Calculated properties

Calculations on MgPd3Ag (space group C2/c) with DFT (r2SCAN) yield an elastic constant (C46) of -19.3 GPa.
With r²SCAN+rVV10, we obtain for pyrite-type CuS2 a formation energy of -0.21 eV/atom.
Calculations on KPdNpTe3 (space group P21/m) with r²SCAN+rVV10 yield a sizes of spin moments (with spin-orbit coupling, Np) of 3.23 μB.
Calculations on Tl2CaIrO6 (space group P2_1/c) with DFT (r2SCAN) yield a nearest neighbours (Ir–O) of 1.95 Å, a nearest neighbours (Ca–O) of 2.24 Å and a nearest neighbours (Tl–O) of 2.30 Å.